| Compound | Symmetry | Case | Theory | Remark | Result |
|---|---|---|---|---|---|
| niobium disilicide (NbSi2) | P6222 | C40 phase, under uniaxial tensile stress along [2-1-10] | DFT (r2SCAN) | - | transverse strain perpendicular to the loading direction and to [0001] at 1% tensile strain -0.1 %; transverse strain perpendicular to the loading direction and to [0001] at 2.5% tensile strain -0.3 %; transverse strain perpendicular to the loading direction and to [0001] at 5% tensile strain -0.6 %; transverse strain perpendicular to the loading direction and to [0001] at 7.5% tensile strain -0.9 %; transverse strain perpendicular to the loading direction and to [0001] at 10% tensile strain -1.0 %; transverse strain perpendicular to the loading direction and to [0001] at 12.5% tensile strain -1.3 % |
| ruthenium (Ru) | P63/mmc | ordered alloy formed by replacing 1 out of every 16 Ru atoms with Rh, cell formula Ru15Rh, SG P-6m2, charge 0, tensile axis [0001], other σij = 0 | DFT (r2SCAN) | - | ε_trans along [2-1-10] at ε_axial = +10.9% -1.9 %; ε_trans along [2-1-10] at ε_axial = +12.5% -2.2 %; ε_trans along [2-1-10] at ε_axial = +15% -2.7 % |
| Ru2Al3 | I4/mmm | Os2Al3-type, uniaxial tension along [110], other stress components relaxed | DFT (r2SCAN) | past the first instability in r2SCAN | ε_trans along [001] at ε_axial = +10% -2.0 %; ε_trans along [001] at ε_axial = +12.5% -2.2 %; ε_trans along [001] at ε_axial = +15% -2.4 %; ε_trans along [001] at ε_axial = +17.5% -2.5 %; ε_trans along [001] at ε_axial = +20% -2.5 %; ε_trans along [001] at ε_axial = +22.5% -2.7 % |
| W | Im-3m | ordered alloy with Cu on 1 of 16 W sites, neutral W15Cu cell of symmetry Pm-3m, in tension along [100], other stresses relaxed | DFT (r2SCAN) | - | ε_trans along [010] at ε_axial = +13.8% -4.4 %; ε_trans along [010] at ε_axial = +15% -4.9 %; ε_trans along [010] at ε_axial = +16.2% -5.4 %; ε_trans along [010] at ε_axial = +17.5% -5.9 % |
| tungsten carbide (WC) | P-6m2 | WC-type, uniaxial compression along [2-1-10], other stress components relaxed | DFT (r2SCAN) | - | [0001] lateral strain at a longitudinal compressive strain of 0.8% 0.1 %; [0001] lateral strain at a longitudinal compressive strain of 2% 0.2 %; [0001] lateral strain at a longitudinal compressive strain of 4% 0.5 %; [0001] lateral strain at a longitudinal compressive strain of 6% 0.8 %; [0001] lateral strain at a longitudinal compressive strain of 8% 1.1 %; [0001] lateral strain at a longitudinal compressive strain of 10% 1.5 % |
| pentamolybdenum trisilicide (Mo5Si3) | I4/mcm | W5Si3-type, uniaxial tension along [001], other stress components relaxed | DFT (r2SCAN) | past the first instability in r2SCAN | transverse strain perpendicular to the loading direction and to [100] at 10% tensile strain -2.1 %; transverse strain perpendicular to the loading direction and to [100] at 12.5% tensile strain -2.6 %; transverse strain perpendicular to the loading direction and to [100] at 15% tensile strain -3.1 %; transverse strain perpendicular to the loading direction and to [100] at 17.5% tensile strain -3.6 %; transverse strain perpendicular to the loading direction and to [100] at 20% tensile strain -4.0 %; transverse strain perpendicular to the loading direction and to [100] at 22.5% tensile strain -4.4 % |
| zinc telluride (ZnTe) | F-43m | tensile axis ∥ [110], all other σij = 0 | DFT (r2SCAN) | - | ε_trans along [001] at ε_axial = +15% -9.0 %; ε_trans along [001] at ε_axial = +17.5% -10.7 %; ε_trans along [001] at ε_axial = +20% -12.4 %; ε_trans along [001] at ε_axial = +22.5% -14.3 %; ε_trans along [001] at ε_axial = +25% -16.0 %; ε_trans along [001] at ε_axial = +27.5% -17.6 % |
| Si | Fd-3m | ordered alloy with Se on 1 of 16 Si sites, neutral Si15Se cell of symmetry R3m, in tension along [111], other stresses relaxed | DFT (r2SCAN) | the cell distorts with no load, and only one orientation of that was followed; a metastable form, as the cell has a lower one with no load | ε_trans along [1-10] at ε_axial = +15% -2.0 %; ε_trans along [1-10] at ε_axial = +16.3% -2.0 %; ε_trans along [1-10] at ε_axial = +17.5% -2.0 %; ε_trans along [1-10] at ε_axial = +18.1% -2.0 %; ε_trans along [1-10] at ε_axial = +18.8% -1.9 %; ε_trans along [1-10] at ε_axial = +20% -1.8 % |
| gallium antimonide (GaSb) | F-43m | tensile axis ∥ [110], all other σij = 0 | DFT (r2SCAN) | - | ε_trans along [001] at ε_axial = +25% -15.2 %; ε_trans along [001] at ε_axial = +27.5% -18.1 % |
| Ni | Fm-3m | in tension along [211], other stresses relaxed | DFT (PBEsol) | - | transverse strain perpendicular to the loading direction and to [01-1] at 1% tensile strain -0.2 %; transverse strain perpendicular to the loading direction and to [01-1] at 2.5% tensile strain -0.5 %; transverse strain perpendicular to the loading direction and to [01-1] at 5% tensile strain -1.2 %; transverse strain perpendicular to the loading direction and to [01-1] at 7.5% tensile strain -1.9 % |
| zirconium disulfide (ZrS2) | P-3m1 | 1T, tensile strain along [0001] with all other stresses allowed to relax | r2SCAN+rVV10 | - | transverse strain perpendicular to the loading direction and to [2-1-10] at 1% tensile strain 0.0 %; transverse strain perpendicular to the loading direction and to [2-1-10] at 2.5% tensile strain -0.1 %; transverse strain perpendicular to the loading direction and to [2-1-10] at 5% tensile strain -0.1 %; transverse strain perpendicular to the loading direction and to [2-1-10] at 7.5% tensile strain -0.2 %; transverse strain perpendicular to the loading direction and to [2-1-10] at 8.8% tensile strain -0.2 %; transverse strain perpendicular to the loading direction and to [2-1-10] at 10% tensile strain -0.2 % |
| molybdenum phosphide (MoP) | P-6m2 | WC-type, uniaxial tension along [0001], other stress components relaxed | DFT (r2SCAN) | past the first instability in r2SCAN | transverse strain perpendicular to the loading direction and to [2-1-10] at 17.5% tensile strain -5.9 %; transverse strain perpendicular to the loading direction and to [2-1-10] at 20% tensile strain -6.8 %; transverse strain perpendicular to the loading direction and to [2-1-10] at 22.5% tensile strain -7.7 %; transverse strain perpendicular to the loading direction and to [2-1-10] at 25% tensile strain -8.5 %; transverse strain perpendicular to the loading direction and to [2-1-10] at 27.5% tensile strain -9.2 %; transverse strain perpendicular to the loading direction and to [2-1-10] at 30% tensile strain -9.9 % |